Simulation summary

[HSE06] monoclinic O2Zr [P2_1/c], pair made of Cl on the O site and Ge on the Zr site, charge 0, spin 1/2, on the O site with 3 Zr at a mean 2.09 Å, about C1 symmetry, nucleus: Zr with 6 O at 2.05 to 2.24 Å and 1 Cl at 2.44 Å, 4.57 Å from the atom with the most spin (remark: this charge is never the stable one; the isotropic part lacks core polarization): axial hyperfine parameter b of ⁹¹Zr (defined by A∥ = a + 2b) = -2.10 MHz